When the zirconium germanide ZrGe2 [Fddd, no. 70] (lattice parameters set to TaGe2 values) is calculated with HSE, the lowest optical phonon frequency at Γ (imaginary shown as negative) is 126.5 cm⁻¹.
We ran GGA-PBEsol on the Hf-Ir-Ga compound HfIr2Ga [Fmmm, no. 69] and found that its atomic volume is 15 Å3/atom.
When Ga3SbN2 [Cmc21] is calculated with HSE (remark: without LO-TO splitting), the highest Γ-point phonon frequency is 594 cm⁻¹.
When Cd3Hg2Se4Te [Cm] is calculated with Stillinger-Weber (force field), the bulk modulus is 50 GPa.
When MgCd3S3Se [P3m1, no. 156] (at 1 GPa) is calculated with HSE03, the lowest optical phonon frequency at Γ (imaginary shown as negative) is 32.98 cm⁻¹.
When hcp Ir is calculated with vdW-DF-cx, the N(E) within ~0.2 eV of E_F is 1.171 states/eV per atom.
We ran r²SCAN on cubic double perovskite Sr2AlTaO6 (biaxial ε_∥ = +1%, (110) plane) (remark: without LO-TO splitting) and found that its highest Γ-point phonon frequency is 852 cm⁻¹.
We ran GGA-PBEsol on Hf4CN3 [Amm2, no. 38] and found that its N(E) within ~0.2 eV of E_F is 0.685 states/eV per atom, its Hill shear modulus is 118.7 GPa, its aggregate Young's modulus Y (VRH) is 305.9 GPa, its Hill-averaged Poisson ratio is 0.289, its isotropic aggregate V_P is 5.485 km/s and its transverse elastic wave velocity in the polycrystal is 2.987 km/s.